{"formula": "SrZn2(AsO4)2", "sg": "P21/c", "case": "Sr on the Zn site (Sr_Zn), reduced coordinates (0.43, 0.07, 0.72), position 4e", "xc": "r²SCAN with HSE06 band edges", "emission linewidth at room temperature for electron capture by the +1 charge state [eV]": 0.73}
{"formula": "alpha-arsenic telluride", "case": "Se on the As site (Se_As), Wyckoff position 4i (0.12, 0, 0.44), at the chemical potential limit that most favours the defect", "xc": "r²SCAN+rVV10 with HSE06 band edges", "remark": "further charges may be stable", "formation energy ΔEf with the Fermi level at the center of the bandgap [eV]": 0.92}
{"formula": "HgBeTe2", "sg": "I-42d", "case": "Te vacancy (V_Te)", "xc": "r²SCAN+rVV10 with HSE06 band edges", "zero-phonon line for hole capture in charge state -1 [eV]": 1.15, "relaxation energy for hole capture in charge state -1 [eV]": 0.84, "⟨ħω⟩ (h⁺ capture, initial q = -1) [meV]": 10, "classical hole capture barrier (q = -1) [eV]": 0.03}
{"formula": "AgAlS0.5Se1.5", "sg": "I-42d", "case": "random alloy", "xc": "r2SCAN", "mean atomic volume [Å^3/atom]": 24}
{"formula": "GdBiO4", "sg": "C2/c", "case": "(010) surface, terminated by 2 O over Gd", "xc": "r2SCAN", "tensile surface stress τ averaged over in-plane directions [N/m]": 1.1}
{"formula": "SrFeF5", "sg": "P21/c", "case": "(001) surface, terminated by F over F and F, from the bulk band edges", "xc": "r²SCAN+U", "ionization potential [eV]": 9.1}
{"formula": "Nb2Pd3S8", "sg": "Pbam", "case": "(110) surface, terminated by Pd over S, S and Nb, from the bulk band edges", "xc": "HSE06", "EA [eV]": 4.8}
{"formula": "CaMg2Bi2", "sg": "P-3m1", "case": "interstitial Ca, in the growth that favours it most", "xc": "r²SCAN+rVV10 with HSE06 band edges", "remark": "further charges may be stable", "E_form at the VBM (q = +2) [eV]": 0.14, "E_form at the VBM (q = +1) [eV]": 1.24, "E_form at the VBM (q = 0) [eV]": 2.35}
{"formula": "CaCrO3", "sg": "Pnma", "xc": "r²SCAN+U", "formation energy per atom [eV/atom]": -2.6}
{"formula": "Ca4P6O19", "sg": "P-1", "case": "Y on the Ca site (Y_Ca), Wyckoff position 2i (0.1, 0.65, 0.33), at the chemical potential limit that most favours the defect", "xc": "r²SCAN with HSE06 band edges", "E_form at the VBM (q = +1) [eV]": -3.23, "E_form at the VBM (q = -1) [eV]": 5.54}
{"formula": "AgCd2GaS4", "sg": "I-42m", "case": "self-trapped electron", "xc": "r2SCAN", "remark": "no self-trapped carrier was found", "self-trapping energy [eV]": 0.00}
{"formula": "Cd4Te2SeS", "sg": "I-42m", "case": "Se vacancy (V_Se)", "xc": "HSE06", "remark": "further charges may be stable", "(0/2+) defect level above the top of the valence band [eV]": 1.11, "(0/2+) defect level below the bottom of the conduction band [eV]": 0.27}
{"formula": "beta-magnesium molybdate", "case": "neutral Mo vacancy (V_Mo), 4h site at (0, 0.25, 0.5), Mo-rich conditions", "xc": "r2SCAN", "ΔM_tot [μ_B]": 0.0}
{"formula": "Y3Ag3Ga8", "sg": "Immm", "case": "neutral Ag vacancy, site 4h at 0 0.2 0.5, Ag-rich", "xc": "r2SCAN", "E_f (unrelaxed) [eV]": 0.62, "ΔM_tot [μ_B]": 0.0}
{"formula": "La4V5Si4O22", "sg": "P-1", "xc": "r²SCAN+U", "energy above the hull (EAH) [meV atom⁻¹]": 0.0, "mass per unit volume [g/cm³]": 5.08}
{"formula": "W3MoSe4S4", "sg": "P-6m2", "case": "(0001) surface, ending in S over W, S, Se and W, from the bulk band edges", "xc": "r²SCAN+rVV10", "EA [eV]": 4.4}
{"formula": "FeSi-type RuSi", "sg": "P213", "case": "(111) surface, ending in half a plane of Ru over 3 Si, from the bulk band edges", "xc": "r2SCAN", "EA [eV]": 4.6}
{"formula": "CoCl2 (cobalt chloride)", "sg": "R-3m", "xc": "HSE06", "calculated bandgap in the monolayer limit [eV]": 4.22}
{"formula": "NaZnPO4 (sodium zinc phosphate)", "sg": "P21/c", "case": "N on the O site (N_O), reduced coordinates (0.31, 0.64, 0.09), position 4e", "xc": "r²SCAN with HSE06 band edges", "unpaired-spin count for q = +1": 2, "unpaired-spin count for q = 0": 1, "unpaired-spin count for q = -1": 0.00}
{"formula": "anatase titanium dioxide", "case": "complex formed by Mg on the Ti site and Al on the Ti site (Mg_Ti–Al_Ti)", "xc": "HSE06", "remark": "the host may rearrange around Al_Ti–Mg_Ti(0)", "complex binding energy for neutral defects (positive = bound) [eV]": 1.43}
{"formula": "LaPd", "sg": "Cmcm", "xc": "r2SCAN", "formation energy per atom [eV/atom]": -0.8, "experiment": "formation enthalpy = -150 kJ/mol (298 K, high temperature calorimetry)"}
{"formula": "MgNi4O5(O2)2", "sg": "P2/c", "xc": "r2SCAN", "magnetic moment per atom [μ_B/atom]": 0.0}
{"formula": "BaS3 (barium trisulfide)", "sg": "P21212", "case": "(001) surface, terminated by S over S and BaS", "xc": "r²SCAN+rVV10", "energy of filled surface states above the top of the valence band [eV]": 0.63, "tensile surface stress τ averaged over in-plane directions [N/m]": 0.0}
{"formula": "PdAl2", "sg": "Fm-3m", "case": "neutral Pd vacancy (V_Pd), Pd-rich growth conditions", "xc": "r2SCAN", "E_f (unrelaxed) [eV]": 3.07, "ΔM_tot [μ_B]": 0.0}
{"formula": "Y5Ge3", "sg": "P63/mcm", "case": "dilute Ga solute", "xc": "r2SCAN", "remark": "it replaces Ge; with a chemical potential of -2.47 eV for the replaced atom", "solution energy E_sol (elemental solute reference) [eV]": -1.67}
{"formula": "Cs3(B12H12)Cl", "sg": "R-3m", "case": "(10-11) surface, terminated by a half-occupied layer of Cs2Cl over H", "xc": "r2SCAN", "specific surface energy [J/m2]": 0.3}
{"formula": "Cu2BeSiS4", "sg": "I-42m", "case": "Be on Si's site", "xc": "r²SCAN with HSE06 band edges", "unpaired-spin count for q = 0": 2, "unpaired-spin count for q = -1": 1, "unpaired-spin count for q = -2": 0.00}
{"formula": "Y2SiO5 (yttrium orthosilicate)", "sg": "P21/c", "case": "O self-interstitial (O_i)", "xc": "r²SCAN with HSE06 band edges", "remark": "further charges may be stable", "unpaired-spin count for q = +2": 0.00, "unpaired-spin count for q = +1": 1, "unpaired-spin count for q = 0": 0.00, "unpaired-spin count for q = -2": 0.00}
{"formula": "AgAuP3", "sg": "C2/m", "case": "(001) surface, terminated by a half-occupied layer of Ag over P", "xc": "r2SCAN", "electron work function [eV]": 5.0}
{"formula": "CaPtP", "sg": "Pmc21", "case": "(010) surface, terminated by P over Ca", "xc": "r2SCAN", "tensile surface stress τ averaged over in-plane directions [N/m]": 1.5}
{"formula": "Fe3Al9Si", "sg": "P63/mmc", "case": "(10-11) surface, ending in Al over 2 Al and, on the other side, ending in 2 Al over Fe2Si", "xc": "r2SCAN", "surface energy γ̄ (mean of top and bottom surfaces) [J/m2]": 1.62, "mean tensile surface stress averaged over in-plane directions [N/m]": 1.5}
{"formula": "Sc2Co21B6", "sg": "Fm-3m", "case": "dilute Au impurity", "xc": "r2SCAN", "remark": "it replaces Sc", "heat of solution ΔH_sol at the solubility limit [eV]": 1.06, "change in volume on solute incorporation [Å³ per solute atom]": 0.7, "impurity moment μ_imp [μ_B]": 0.2}